At the HSE06 level, the point defect W_Ge in triclinic Ge₄SeS₃ [P1̄] (an ordered alloy, on the 2i site with 3 S neighbours at a mean 2.44 Å) shows a nearest-neighbor W-S distance (charge state -2) of 2.42 Å and a W off-site displacement, q = -2 of 0.85 Å. At the DD-RSH-CAM level, the point defect W_Zn in cubic Zn₄SeS₃ [P4̄3m] (an ordered alloy) shows a nearest-neighbor W-S distance (charge state 0) of 2.38 Å, a W off-site displacement, q = 0 of 0.40 Å, a nearest-neighbor W-S distance (charge state -1) of 2.43 Å, a W off-site displacement, q = -1 of 0.45 Å, a nearest-neighbor W-S distance (charge state -2) of 2.42 Å and a W off-site displacement, q = -2 of 0.45 Å. At the HSE06 level, the point defect W_Ge in triclinic Ge₄Se₃S [P1̄] (an ordered alloy, on the 2i site with 1 S + 2 Se neighbours at a mean 2.53 Å) shows a nearest-neighbor W-S distance (charge state +1) of 2.43 Å, a W off-site displacement, q = +1 of 0.80 Å, a nearest-neighbor W-S distance (charge state 0) of 2.45 Å, a W off-site displacement, q = 0 of 0.86 Å, a nearest-neighbor W-S distance (charge state -1) of 2.45 Å and a W off-site displacement, q = -1 of 0.89 Å.